First-principles data

| crystal | symmetry | system | functional | remark | result |
|---|---|---|---|---|---|
| CoIr3 | Pm-3m | - | vdW-DF-C09 | - | electronic DOS in a window of about ±0.2 eV centered on the Fermi energy 1.391 states/eV per atom; avg. Fermi velocity v_F 4.118 10⁵ m/s |
| ScBi2FeO6 | R-3 | - | PBEsol | doubtful: the cells may be in different spin or electronic states, so their differences needn't come from the stated change | calculated E_g 0.5 eV |
| cubic La3Cu4Sn4 | I-43m | same cell size and shape as La3Cu4Ga4 | OFR2 | - | electronic DOS in a window of about ±0.4 eV centered on the Fermi energy 0.581 states/eV per atom |
| orthorhombic Nb3FeCu | Fmmm | -2.25% equibiaxial strain in (001) | PBEsol | - | average volume per atom 15 A^3/atom |
| tetragonal UCuP2 | P4/nmm | - | OFR2 | - | average volume per atom 16 A^3/atom |
| In4GaAsSb4 | Imm2 | -0.8% biaxial strain in the (001) plane | r2SCAN | doubtful | elastic strain energy 0.951 meV per atom |
| rhombohedral bismuth ferrite | - | shear strain of +5.4% between the [1-100] and [11-20] directions | CHGNet 0.3.0 (machine-learned potential) | - | elastic strain energy 4.081 meV per atom; σ_shear 1.826 GPa |
| tetragonal Sc4BP2 | I4/mmm | - | PET-OMAD-S (machine-learned potential) | - | K_0 88 GPa |